## interstitial O atom at the boundary between fcc Ir grains meeting on (1 -4 1)/(-11 -4 5), asymmetric Σ27, 35.4°, site at rank 1 of 123 in descending stability according to a machine-learned interatomic potential, solute atoms per area 1.06 nm⁻²
PBEsol + Landauer transport results
remark: the same calculation in r2SCAN missed its lab check on pure metals' clean boundaries
ΔγGB (specific resistance change from the clean GB): 0.030 fΩ m²
areal resistance: 0.640 fΩ m²
mean electron reflection probability for incidence from the (1 -4 1) grain: 57.1 %
mean electron reflection probability for incidence from the (-11 -4 5) grain: 56.4 %
area-normalized Landauer conductance: 0.8867 ×10¹⁵ S/m²

## orthorhombic RhSi in Pnma, point defect Ti(Si)
r2SCAN meta-GGA results
remark: not checked against measurements
Ti impurity formation energy, referenced to bulk Ti and bulk Si: 0.99 eV

## bixbyite In2O3(001) capped with amorphous Al2O3, W on In's site with added H (charge +3; spin moment 1 μB; at the interface; nearest its centre are O at 0.9 Å, H at 1.5 Å and W at 1.5 Å) in a stack
PBEsol on HSE06 geometries results
remark: atoms' shifts narrowly missed their lab check; one small model of the interface; includes a wider rearrangement of the stack
defect-induced O 1s BE shift without final-state effects (mean of 2 atoms 2.9 Å from the defect center): 1.35 eV
initial-state O 1s BE with the defect minus that without it, for one atom 3.0 Å from the defect center: 1.75 eV
initial-state In 3d BE with the defect minus that without it, for one atom 3.0 Å from the defect center: 0.85 eV
initial-state Al 2p BE with the defect minus that without it, for one atom 3.1 Å from the defect center: 1.06 eV
initial-state Al 2p BE with the defect minus that without it, for one atom 3.6 Å from the defect center: 0.89 eV
initial-state Al 2p BE with the defect minus that without it, for one atom 3.7 Å from the defect center: 0.94 eV

## the gas-phase dissociative electron attachment e⁻ + Pt(CO)3(PMe3) → Pt(CO)3⁻ + PMe3
B2GP-PLYP-D3(BJ)//ωB97X-D3(BJ) results
remark: not checked against measurements
0 K thermochemical threshold energy: 0.12 eV

## out-diffusion of oxygen at the (0001) face of ruthenium, O coverage 15.7 nm⁻² (9 per cell), least strongly bound atom, lowest-energy site at depth 2.15–4.3 Å → lowest-energy subsurface site at depth ≤ 2.15 Å, others stay on the surface
BEEF-vdW on rescaled rev-vdW-DF2 geometries results
remark: not checked against measurements
overall activation barrier Ea (not ZPE-corrected): 1.16 eV

## rutile GeO2, point defect Ag(Ge), charge -1, spin 1, about D2h symmetry, nucleus: Ge with 6 O at 1.84 to 1.92 Å, 3.44 Å from the atom with the most spin, mean of 4 alike
r2SCAN on HSE06 geometries results
e²qQ/h of ⁷³Ge: 10.4 MHz
net spin within the atom's Voronoi cell: 0.001 electrons

## a single Ni adatom on monolayer 1T-PtSe2
transition-state theory on HSE06//r2SCAN+rVV10 with r2SCAN+rVV10's prefactor results
remark: the same calculation in r2SCAN+rVV10 missed its lab check on barriers; only a scale, as the barrier is under 3 kT
per-path rate constant for hopping in the lowest-barrier direction at 250 °C: 4.3e+11 s⁻¹
per-path rate constant for hopping in the lowest-barrier direction at 400 °C: 7.5e+11 s⁻¹

## cubic Si in Fd-3m, (111) cleavage through a layer of substitutional Ge on Si sites, germanium sheet concentration 3.9/nm², equivalent to 1 in every 2 primitive planar cells, neutral supercell, split at an interlayer distance of 2.36 Å and then relaxed, Ge on the exposed face
r2SCAN meta-GGA results
remark: may depend on the slab's thickness; may be a surface state
ionisation potential of the surface with Ge (vacuum level minus highest occupied level): 5.06 eV

## bare Cu(110) substrate, ordered monolayer of the phosphonic acid C6H7O3P (R-PO(OH)2 → RPO3H* + ½ H2, R = phenyl), Γ = 4.46 molecules nm⁻², 2/cell
rev-vdW-DF2 results
remark: a proton has passed between the heads, so the equation gives their average form
mean number of surface anchoring bonds: 2.5 per molecule
mean O_ads–Cu_surf bond length: 2.06 Å

## interstitial N near the interface of SiO2 on Si3N4, 1.2 Å into the amorphous SiO2 from interface 1, bonded to 1 N at charge +3, bonded to 3 Si at charge -3
HISS results
remark: one site in one model; its rebonding leaves an atom further out short of a bond; the defect moves or rebonds away from this site; not converged with the cell's size; its depth differs with its charge; the same calculation in HSE06 missed its lab check
effective correlation energy U_eff at charge state +2: 1.41 eV
effective correlation energy U_eff at charge state +1: 0.25 eV

## fifth transition state in the aqueous cleavage of the Si-N bond of Si(NH2)2(OH)-N(SiH3)2 (a cluster model of silicon nitride) by HF2⁻ with NH4⁺, 3 further explicit waters, etchant at 1 mol/L, its parts already together, associative path; at this point: H transfer
ωB97M-V/SMD//B3LYP-D4 results
Si–N(leaving group) Wiberg bond index: 0.49
IAO atomic charge at the Si centre: 1.80 e
net atomic charge of the leaving N from IAO population analysis: -1.20 e

## wurtzite GaN in P63mc, Be on Ga's site next to Ca on Ga's site, net spin 1 μB at charge +1 and 0 μB at charge 0
r2SCAN meta-GGA results
remark: one charge would lose its carrier to a band
ΔQ (+1/0): 1.88 amu^½ Å
largest atomic displacement between the +1 and 0 charge states: 0.17 Å

## reaction Rh(EtCp)(chd)* → Rh(EtCp)* + chd* on Rh(211) precovered with 7.9 NH per nm², 1.78 nm² cell, chd: 1,3-cyclohexadiene
harmonic transition-state theory on optB88-vdW//rev-vdW-DF2 results
remark: the same calculation in rev-vdW-DF2 missed its lab check on clean surfaces' barriers; may be too fast, as any rise to the separated fragments isn't counted
log10 of the forward rate constant in s⁻¹ at 200 °C: 2.5
log10 of the forward rate constant in s⁻¹ at 300 °C: 4.1
log10 of the forward rate constant in s⁻¹ at 400 °C: 5.2

## surface reaction cyclo[CH(SiI2)CHCHCHCH]* → (Cp)* + SiI2* over the (110) surface of tetragonal MoSi2, Mo/Si-terminated
rev-vdW-DF2 results
remark: this method missed its lab check
forward activation barrier from the adsorbed reactant: 0.88 eV

## a-Ga-Zn-O (cation ratio Ga:Zn = 5:1), Zn atom (bonded to 4 O; 3.02 Å from the defect) at interstitial H (charge -1; as a hydroxyl; nearest metals Ga at 2.4 Å, Ga at 2.5 Å, Ga at 2.5 Å, Ga at 2.7 Å and Ga at 2.9 Å)
r2SCAN meta-GGA results
remark: not checked against measurements; a learned potential made the glass; metals trap two of the electrons; includes a lasting rearrangement of the glass; without the cell's charged background, about 0.2 eV higher per unit of positive charge; with the core hole its sign may differ
Zn 1s XPS binding energy shift (initial-state approximation) referenced to the mean of all Zn sites in the defect-free film: 0.05 eV
initial-state zinc 1s core-electron binding energy minus that of the same atom without the defect: -0.10 eV

## bare (101)-oriented anatase TiO2 substrate, ordered monolayer of the carboxylic acid C7H5F9O2 (R-COOH → RCOO* + H*, R = 1H,1H,2H,2H-perfluorohexyl, H* on a surface anion), Γ = 2.07 molecules nm⁻², 2/cell
rev-vdW-DF2 results
remark: this kind of calculation missed its lab check
z_max(molecules) − z_max(uncoated surface), excluding H atoms: 6.0 Å

## borophosphosilicate glass with three B and two P to 14 Si (modelled as Si28B6P4O75), reaction P-O + HBr → P-Br + H-O of one molecule with one P-O bond, at one 1.56 Å bond picked for a low transition state, with the attacked P bonded to 4 O, and the leaving O to 1 B and 1 P at an angle of 110° to the bond
r2SCAN on r2SCAN+rVV10 geometries results
remark: not checked against measurements; the glass is a bond-switching model; other bonds change too; the molecule is no longer intact at the start; includes a lasting rearrangement of the glass
energy of the pre-reaction complex relative to the gas-phase molecule and the bare glass: -0.04 eV

## 4H-SiC in P63mc, (Sc(Si) + Ti(Si)) complex, 4H polytype, charge 0, spin 1/2, on the quasi-cubic site of Si and the quasi-cubic site of Si, about C1 symmetry, nucleus: Ti with 4 C at 1.93 to 2.02 Å, part of the defect, 5.13 Å from the atom with the most spin
HSE06 hybrid DFT results
remark: transition-metal guests' couplings missed their lab check
principal value of A(⁴⁷Ti) with the smallest magnitude: 0.00 MHz
principal value of A(⁴⁷Ti) with the second-largest magnitude: 0.03 MHz
principal titanium-47 hyperfine parameter of greatest magnitude: 0.12 MHz
core-polarization (CP) term of the ⁴⁷Ti contact hyperfine interaction: -0.12 MHz

## SiH3CH3* → SiH2CH3* + H* on Si-terminated TaSi2(10-12) with 11.8 Si/nm² preadsorbed, periodic surface cell of 1.53 square nanometres
r2SCAN+rVV10//rev-vdW-DF2 results
remark: not checked against measurements
reaction energy for separately adsorbed reactants and products: -1.39 eV

## reaction Al(N(CH3)2)2(acac)* → Al(N(CH3)2)(acac)* + N(CH3)2* on Al/Cu-terminated η2-CuAl(001) (axes b < c < a), acac: acetylacetonate
r2SCAN+rVV10//rev-vdW-DF2 results
remark: this method puts whole depositions too far uphill
reaction energy for separately adsorbed reactants and products: -0.14 eV

## zinc-blende GaP, point defect Ag(Ga), most stable geometry for each charge state
DD-r2SCAN results
remark: not checked against measurements
elastic dipole P at charge -2, Fermi level at the valence band maximum, with Pij = P δij (positive for expansion of the host): 3.0 eV

## gaseous W(O)Et4, name: tetraethyloxotungsten
ωB97M-V without VV10//ωB97X-D3(BJ) results
dipole moment μ: 2.50 D

## In-Ga-Zn oxide (amorphous, 3:1:1 metal atomic ratio), H atom (neighbours In at 1.75 Å (which has 4 O), In at 2.44 Å (5 O); nearest O at 2.36 and 2.48 Å) at an O vacancy with one H 2.7 Å away (charge -1; as H on metal; the missing O was bonded to 4 In; the metals nearest to the vacant site are In at 1.9 Å, In at 2.3 Å, In at 2.6 Å, In at 2.7 Å and In at 2.8 Å)
LAK on r2SCAN geometries results
remark: such values missed their lab check, which had only other elements; a learned potential made the glass; it may ionize in a larger cell; metals trap two of the electrons, and in HSE06 such forms are almost never as stable as charge +1
²H quadrupole coupling constant C_Q: 0.055 MHz
quadrupolar asymmetry parameter ηQ: 0.24

## second intermediate (Int2) for OH⁻ attack on Ge(SiH3)(OH)2-SiH3 (a cluster representing SiGe) leading to Ge–Si bond rupture in water, no further explicit waters, etchant at 1 mol/L, associative path; at this point: with the bond broken and a new group on the center
B3LYP-D4/C-PCM results
length of the Ge–Si bond to the leaving group: 4.141 Å

## C-type Y2O3, point defect Ti(Y), charge +2, spin 1/2, on the Y site with 6 O at a mean 2.28 Å, about C1 symmetry, nucleus: Y with 6 O at 2.21 to 2.39 Å, 2.32 Å from the atom with the most spin
HSE06 hybrid DFT results
net spin within the atom's Voronoi cell: -0.008 electrons
s-orbital spin population in the atom's PAW sphere: -0.001 electrons
atomic p spin population ρp (PAW sphere): -0.005 electrons
d-orbital spin population in the atom's PAW sphere: -0.009 electrons
Nf↑ − Nf↓ in the atom's PAW sphere: 0.001 electrons

## V_O+H near the SiO2/Si0.75Ge0.25(110) interface, with the Si0.75Ge0.25 strained to Si, 0.3 Å from interface 1 on the amorphous SiO2 side
TASK results
remark: one site in one model; shallow levels aren't counted
lowest-energy charge state with the Fermi level at the Si0.75Ge0.25 valence band edge: 1 e
thermodynamically stable charge state at EF = E_CBM in Si0.75Ge0.25: -1 e

## α-cristobalite SiO2(101) slab with 4.9 single Si–OH groups per square nanometer of surface, reaction O-GaMe2* + N2O → O-GaMe(OMe)* + N2 (oxidant's insertion; following O-H* + GaMe3 → O-GaMe2* + CH4; the grafted Ga is bonded to one O and one OH of the surface), computational cell spanning 1.63 nm^2
transition-state theory on r2SCAN+rVV10 results
remark: not checked against measurements
decadic logarithm of the unimolecular rate constant (s⁻¹) for reaction of the adsorbed complex at 300 °C: -4.8
decadic logarithm of the unimolecular rate constant (s⁻¹) for reaction of the adsorbed complex at 400 °C: -2.2

## second intermediate in the aqueous cleavage of the Si-Si bond of SiF3-SiH2CH3 (a cluster model of carbon-doped silicon) by HF2⁻, 3 further explicit waters, etchant at 1 mol/L, associative path; at this point: adduct
ωB97M-V/SMD//B3LYP-D4 results
Si(central)–Si(leaving) Wiberg index: 0.82
IAO atomic charge at the Si centre: 1.68 e
net atomic charge of the leaving Si from IAO population analysis: 0.45 e

## Ge(001)-(2×1) with all other surface sites capped by H, reaction Cl* + H* → HCl(g) (recombinative desorption) at neighbouring atoms of two dimers in one row (Ge-Cl and Si-H), 2.56 nm² simulation cell
r2SCAN+rVV10 results
remark: this method missed its lab check on barriers; no saddle was found
activation energy Ea: 2.70 eV

## hexagonal 2H-MoS2 (P63/mmc) with S sites 1% occupied by Te (3.7×10²⁰ dopants/cm³), ordered uncharged dopants in a bulk layered crystal, r2SCAN+rVV10-optimized lattice of the undoped material, spin-orbit effects ignored
LAK on r2SCAN+rVV10 geometries results
remark: not checked against measurements
free carriers per dopant in the host bands: 0.00

## unsupported 6-cation-layer Hf0.5Zr0.5O2 (101) slab cleaved from the tetragonal P42/nmc phase, (hkl) relative to a 3.6 Å × 3.6 Å × 5.2 Å cell, planes alternately Hf and Zr, adsorbate-free, 2 Dy on Hf sites with 1 V_O per 45 Å² cell, dopants in the first cation layer
r2SCAN on r2SCAN+rVV10 geometries results
remark: the same calculation in r2SCAN+rVV10 missed its lab check; the doped film is only metastable; the doped film is only metastable with the dopants in the middle; includes a rearrangement of a face with the dopants in the middle
segregation energy of Dy from the film's middle, negative if favorable: -0.609 eV per Dy

## wet-chemical Si-H bond oxidation by aqueous H2O2 in a SiH(SiH3)(OH)-H cluster representing silicon, 3 more waters included explicitly, 1 mol dm⁻³ etchant, oxidation proceeds stepwise
LC-ωPBE-D3(BJ)/SMD//B3LYP-D4 results
remark: this method missed its lab check; the change with temperature is unreliable
log10 of the Eyring rate constant per bond (s⁻¹) at 80 °C and 1 M etchant: -9.5